| Formula | Space group | Method | Result |
|---|---|---|---|
| BaGd2Si3O10 | P21/m | r2SCAN | average Ba Bader charge 1.67 e; average Gd Bader charge 2.23 e; average Si Bader charge 3.32 e; average O Bader charge -1.61 e |
| V2Rh9Ir | No. 123 | r2SCAN | average V Bader charge 1.29 e; average Rh Bader charge -0.27 e; average Ir Bader charge -0.18 e |
| KHg2GaBr4 | No. 70 | r²SCAN+rVV10 | average K Bader charge 0.86 e; average Hg Bader charge -0.01 e; average Ga Bader charge 1.40 e; average Br Bader charge -0.56 e |
| K2CoV2O7 | No. 113 | r²SCAN+U | average K Bader charge 0.88 e; average Co Bader charge 1.43 e; average V Bader charge 2.26 e; average O Bader charge -1.10 e |
| C2H4N6O | No. 34 | r²SCAN+rVV10 | average C Bader charge 1.60 e; average H Bader charge 0.42 e; average O Bader charge -1.24 e; average N Bader charge -0.61 e |
| Ca3Ta3VN8 | R-3m | r2SCAN | average Ca Bader charge 1.44 e; average Ta Bader charge 2.53 e; average V Bader charge 1.81 e; average N Bader charge -1.72 e |
| Ba6Mn5O15 | R32 | r²SCAN+U | average Ba Bader charge 1.60 e; average Mn Bader charge 1.83 e; average O Bader charge -1.25 e |
| SrMg3SiN4 | No. 88 | r2SCAN | average Sr Bader charge 1.48 e; average Mg Bader charge 1.68 e; average Si Bader charge 3.11 e; average N Bader charge -2.41 e |
| Ti4NiBi2 | I4/mcm | r2SCAN | average Ti Bader charge 1.05 e; average Ni Bader charge -1.70 e; average Bi Bader charge -1.25 e |
| La6CoPd2 | P21/c | r2SCAN | average La Bader charge 0.86 e; average Co Bader charge -1.55 e; average Pd Bader charge -1.81 e |
| V4SiC2 | Cmcm | r2SCAN | average V Bader charge 1.18 e; average Si Bader charge -1.19 e; average C Bader charge -1.76 e |
| Zr2AgAl | No. 47 | r2SCAN | average Zr Bader charge 0.96 e; average Ag Bader charge -1.37 e; average Al Bader charge -0.55 e |
| Li4CuAl3O8 | No. 166 | r2SCAN | average Li Bader charge 0.90 e; average Cu Bader charge 1.41 e; average Al Bader charge 2.58 e; average O Bader charge -1.59 e |
| Fe5RuIr6 | No. 71 | r2SCAN | average Fe Bader charge 0.76 e; average Ru Bader charge 0.22 e; average Ir Bader charge -0.67 e |
| Mg2Pd5Ag | No. 55 | r2SCAN | average Mg Bader charge 1.62 e; average Pd Bader charge -0.60 e; average Ag Bader charge -0.24 e |
| La2AuGa4Al3 | No. 115 | r2SCAN | average La Bader charge 1.45 e; average Au Bader charge -1.21 e; average Ga Bader charge -1.21 e; average Al Bader charge 1.05 e |
| ZrTiCr4 | No. 216 | r2SCAN | average Zr Bader charge 1.23 e; average Ti Bader charge 1.17 e; average Cr Bader charge -0.60 e |
| Ag2Sn3Se8 | C2/m | r²SCAN+rVV10 | average Ag Bader charge 0.42 e; average Sn Bader charge 1.35 e; average Se Bader charge -0.61 e |
| NiRhPt2 | I4/mmm | r2SCAN | average Ni Bader charge 0.43 e; average Rh Bader charge 0.15 e; average Pt Bader charge -0.29 e |
| HfZr2Fe3 | P4/mmm | r2SCAN | average Hf Bader charge 1.24 e; average Zr Bader charge 1.24 e; average Fe Bader charge -1.24 e |
| LaGaO3 | Imma | r2SCAN | average La Bader charge 2.16 e; average Ga Bader charge 2.00 e; average O Bader charge -1.39 e |
| Cs2Sn3Sb2S10 | No. 14 | r²SCAN+rVV10 | average Cs Bader charge 0.83 e; average Sn Bader charge 1.65 e; average Sb Bader charge 1.24 e; average S Bader charge -0.91 e |
| GaCr2Ti2S8 | Imm2 | r2SCAN | average Ga Bader charge 1.34 e; average Cr Bader charge 1.41 e; average Ti Bader charge 1.77 e; average S Bader charge -0.96 e |
| CaNiGe | No. 14 | r2SCAN | average Ca Bader charge 1.38 e; average Ni Bader charge -0.62 e; average Ge Bader charge -0.76 e |